Calculated properties

r2SCAN predicts that O6 Sn1 Sr2 Zr1 (I4/m) ((001) in-plane biaxial strain of +0.75%) has a strain energy Es of 1.221 meV per atom and a half-trace of the in-plane stress tensor (compression negative) of 2.168 GPa.
r2SCAN+D3(BJ) predicts that β-gallium(II) selenide ((0001) in-plane biaxial strain of +2.4%) has a strain energy Es of 9.951 meV per atom and a half-trace of the in-plane stress tensor (compression negative) of 2.753 GPa.
PW91 gives In3 Li2 Pb1 Sn2 (Pmmm) ((001) in-plane biaxial strain of +1.5%, no out-of-plane cell relaxation) (remark: doubtful) a strain energy Es of 2.723 meV per atom.
PET-OMat-S (machine-learned potential) gives lutetium nickel borocarbide (LuNi2B2C) (I4/mmm) ((110) in-plane biaxial strain of +1%) a strain energy Es of 2.569 meV per atom and a half-trace of the in-plane stress tensor (compression negative) of 3.891 GPa.
GFN1-xTB (tight binding) predicts that wurtzite GaP (P63mc) (+3.6% shear strain between [0001] and [11-20]) has a strain energy Es of 2.930 meV per atom and a σ_shear of 1.162 GPa.
PET-OMat-S (machine-learned potential) predicts that Co1 Ge4 Ni3 (Pm) ((001) in-plane biaxial strain of -3.6%) has a strain energy Es of 23.38 meV per atom and a half-trace of the in-plane stress tensor (compression negative) of -7.720 GPa.
rigid-ion Morse (force field) gives zinc metasilicate (ZnSiO3) (C2/m) (ε_[010] = +1%, uniaxial) (remark: doubtful: it relaxed to a cell whose proportions differ from the given one's by over 8%) a strain energy Es of 0.586 meV per atom and an axial stress under uniaxial loading (tensile positive) of 1.742 GPa.
LDA gives ordered In0.4Ga0.6As (Imm2) ((001) in-plane biaxial strain of -2.4%) a strain energy Es of 9.311 meV per atom and a half-trace of the in-plane stress tensor (compression negative) of -2.640 GPa.
r2SCAN predicts that Ge4 Sn3 Te7 (C2/m) ((010) in-plane biaxial strain of -1.5%) has a strain energy Es of 4.707 meV per atom and a half-trace of the in-plane stress tensor (compression negative) of -1.711 GPa.
SevenNet-l3i5 (machine-learned potential) gives Al3 As1 P1 Sb1 (Cm) ((001) in-plane biaxial strain of +3%) a strain energy Es of 13.37 meV per atom and a half-trace of the in-plane stress tensor (compression negative) of 2.836 GPa.
PBE predicts that ordered Si0.5Ge0.5 (Cm) ((001) in-plane biaxial strain of +2%) has a strain energy Es of 9.294 meV per atom and a half-trace of the in-plane stress tensor (compression negative) of 3.281 GPa.
r2SCAN gives ordered NaTa0.5Nb0.5O3 (Fm-3m) (ε_[110] = +1%, uniaxial) a strain energy Es of 0.873 meV per atom and an axial stress under uniaxial loading (tensile positive) of 2.454 GPa.
PET-OMat-S (machine-learned potential) predicts that CoCu (P3m1) (+0.5% biaxial strain in the (0001) plane) has a strain energy Es of 0.619 meV per atom and a half-trace of the in-plane stress tensor (compression negative) of 1.719 GPa.
PET-OMat-S (machine-learned potential) predicts that Ag1 Mo1 (Cmmm) ((001) in-plane biaxial strain of -0.8%) has a strain energy Es of 2.019 meV per atom and a half-trace of the in-plane stress tensor (compression negative) of -2.530 GPa.
MACE-MPA-0 (machine-learned potential) gives AuCuMn2Sb2 (Cm) (+0.5% uniaxial strain along [001]) a strain energy Es of 0.082 meV per atom and an axial stress under uniaxial loading (tensile positive) of 0.253 GPa.
PBE gives a two-dimensional crystal of Bi1 Sb1 Se2 Te1 (biaxially strained in plane by +3%) a strain energy Es of 12.10 meV per atom and a mean in-plane stress (σxx + σyy)/2 (negative in compression) of 2.078 N/m.
PBEsol gives ordered Ge2.5Si0.5N4 (R-3m) ((10-10) in-plane biaxial strain of +2%) a strain energy Es of 12.68 meV per atom and a half-trace of the in-plane stress tensor (compression negative) of 10.37 GPa.
GFN1-xTB (tight binding) predicts that In5P3As2 (R3m) (+0.5% uniaxial strain along [0001]) has a strain energy Es of 0.151 meV per atom and an axial stress under uniaxial loading (tensile positive) of 0.362 GPa.
PET-OMat-S (machine-learned potential) predicts that Al4 Ga1 In1 N6 (P3m1) ((0001) in-plane biaxial strain of +1.5%, no out-of-plane cell relaxation) has a strain energy Es of 6.751 meV per atom and a half-trace of the in-plane stress tensor (compression negative) of 5.975 GPa.
r2SCAN predicts that griceite (lithium fluoride) ((001) in-plane biaxial strain of +1%, no out-of-plane cell relaxation) has a strain energy Es of 0.880 meV per atom and a half-trace of the in-plane stress tensor (compression negative) of 1.762 GPa.
PBE predicts that Mg6CuSn (Amm2) (+1% biaxial strain in the (001) plane) (remark: doubtful) has a strain energy Es of 1.028 meV per atom.
PET-OMat-S+D3(BJ) (machine-learned potential) gives Ge1 Li8 O6 (R-3) ((0001) in-plane biaxial strain of +1.6%) a strain energy Es of 2.928 meV per atom and a half-trace of the in-plane stress tensor (compression negative) of 3.637 GPa.
PET-OMAD-S (machine-learned potential) predicts that Ga2 In1 N3 (Cm) ((001) in-plane biaxial strain of -1%) has a strain energy Es of 2.117 meV per atom and a half-trace of the in-plane stress tensor (compression negative) of -2.720 GPa.
PET-MAD-S 1.6 (machine-learned potential) predicts that Al1 Hf2 Ni2 (P4/mbm) ((001) in-plane biaxial strain of +1.6%) has a strain energy Es of 5.441 meV per atom and a half-trace of the in-plane stress tensor (compression negative) of 3.459 GPa.